Simulation summary

SiMe3(NMe2) adsorbed on hydroxylated monoclinic HfO2(001), with 7.6 bridging OH per nm², coverage 0.95 per nm², intact
functional: RPBE-D3//r2SCAN+rVV10
remark: not checked against measurements
E_slab+ads − E_slab − E_ads,free: -0.92 eV

gaseous Mo(PF3), name: (trifluorophosphine)molybdenum
functional: ωB97M-V//ωB97X-D3(BJ)
remark: not checked against measurements; a ground state's spin is unsure
vertical IP: 6.70 eV
adiabatic ionisation energy: 6.04 eV

Mo(NH₂)Br₄ adsorbate on the mixed molybdenum/nitrogen termination of beta-Mo₂N(001)
functional: rev-vdW-DF2
remark: this method missed its lab check
formation energy w.r.t. Mo(s) + HBr(g) + NH₃(g) + H₂(g): -7.61 eV

amorphous SiO₂ with 4.1×10¹⁴ OH/cm², tetrakis(tert-butoxo)hafnium adsorbed on a full inhibitor layer of trimethoxy(propyl)silane (bound by Si(nPr)(OMe)3 + H* → SiC5H13O2* + CH4O; 2.8 per nm²), 1.45 nm² cell
functional: r2SCAN+rVV10
remark: one patch of a glass that a learned potential made; the slab has a lower form
d_min(H_molecule–O_inhibitor): 2.36 angstrom
h(Hf) of the precursor above the uppermost heavy atom of the unperturbed layer: 2.9 angstrom
net Bader charge of the adsorbed molecule: 0.01 e

elementary step Al(N(CH₃)₂)I* → N(CH₃)₂* + AlI* on Al₃Ti(110) (Al termination)
functional: harmonic transition-state theory on RPBE//rev-vdW-DF2
log10 of the rate constant of the forward reaction in s⁻¹ at 200 °C: 3.8
log10 of the rate constant of the forward reaction in s⁻¹ at 300 °C: 5.5
log10 of the rate constant of the forward reaction in s⁻¹ at 400 °C: 6.7
common logarithm of the rate constant of the back reaction in s⁻¹ per site, at 300 °C and unit coverages: 8.4

α-Al2O3 in R-3c, interstitial H next to interstitial H, charge 0, Ci symmetry, local vibrational mode: the highest of 5, mainly a stretch of H-H
functional: PBEsol at r2SCAN's lattice
ω_harm: 4438 cm⁻¹

clean (0001) surface of cobalt, reaction MoO2Br2 → MoOBr2* + O*, 0.84 nm² cell
functional: RPBE//r2SCAN+rVV10
remark: r2SCAN+rVV10 missed its lab check on barriers; from a constrained structure, not a true saddle
saddle-point energy relative to the isolated reactants: 0.05 eV

clean (10-10) surface of AlN, reaction Sc (adatom) + Al (top layer) → Sc (top layer) + Al (adatom) (incorporation of an adatom), 1.23 nm² cell
functional: r2SCAN+rVV10
Bader charge of the Sc atom (as an adatom): 1.18 e
Bader charge of the Sc atom (in the top layer): 1.84 e

clean wurtzite ZnO(10-10) surface, reaction Zn(acnac)* + Hacnac(g) → Zn(acnac)2* + H* (on O) (acnac = 4-iminopent-2-en-2-olate) at a top Zn atom (originally bonded to 3 O), 1.34 nm² cell
functional: RPBE//r2SCAN+rVV10
remark: not checked against measurements; a state may be metastable; crowded by its periodic images
reaction energy of the ligand's uptake: 0.06 eV

H-terminated Si(001)-(2×1) except at the reaction site, reaction SiH3Cl(g) → SiH3* + Cl* (dissociative adsorption) at neighbouring atoms of two dimers in one row (bare Ge and bare Ge), 2.36 nm² cell
functional: transition-state theory on r2SCAN+rVV10
remark: this method missed its lab check on barriers
log10(k/s⁻¹) from the adsorbed state at 800 °C: 11.3
log10(k/s⁻¹) from the adsorbed state at 1000 °C: 11.4

pristine molybdenum (110) substrate, N atom (in N2; bonded to N, and to 3 Mo of the surface; one of 2 alike) of reacted N2O (split into N2 (on Mo) and O (on Mo)), coverage 0.89 per nm²
functional: r2SCAN+rVV10
remark: other products may be lower
r(N-N): 1.31 angstrom
shortest N–Mo_surf bond distance: 2.10 angstrom
longest N–Mo(surf) bond length: 2.22 angstrom
perpendicular height above the outermost heavy atom of the adsorbate-free substrate: 1.4 angstrom

wurtzite GaN, Cu interstitial, charge +1, no free-carrier scattering, 1e20 defects/cm³, averaged over directions
functional: PBEsol (partly with r2SCAN force constants) + T-matrix and Boltzmann transport
remark: the same calculation in r2SCAN missed its lab check on dopants that give free carriers; the defect's scattering is probably a little low
k_L (T = 300 K, boundary scattering length 20 nm): 14.8 W m-1 K-1
k_L (T = 300 K, boundary scattering length 100 nm): 30.4 W m-1 K-1
k_L (T = 300 K, boundary scattering length 1000 nm): 56.1 W m-1 K-1